{"compound": "gas-phase reaction B(SiH3)3 → B(SiH3)2 + SiH3", "method": "a collision-limit estimate on r²SCAN-D4//PBE0-D3(BJ)", "remark": "not checked against measurements", "upper bound on log10(k∞/s⁻¹) at 200 °C": -16.3, "upper bound on log10(k∞/s⁻¹) at 300 °C": -10.2, "upper bound on log10(k∞/s⁻¹) at 400 °C": -5.9}
{"compound": "gas-phase reaction Hf(OMe)3(OEt) → Hf(OMe)3 + OEt", "method": "a collision-limit estimate on CCSD(T)//PBE0-D3(BJ)", "remark": "not checked against measurements", "upper bound on log10(k∞/s⁻¹) at 200 °C": -35.1, "upper bound on log10(k∞/s⁻¹) at 300 °C": -25.4, "upper bound on log10(k∞/s⁻¹) at 400 °C": -18.5}
{"compound": "gas-phase reaction Hf(NHMe)(OMe)3 → Hf(OMe)3 + NHMe", "method": "a collision-limit estimate on CCSD(T)//PBE0-D3(BJ)", "remark": "not checked against measurements", "upper bound on log10(k∞/s⁻¹) at 200 °C": -24.6, "upper bound on log10(k∞/s⁻¹) at 300 °C": -16.9, "upper bound on log10(k∞/s⁻¹) at 400 °C": -11.5}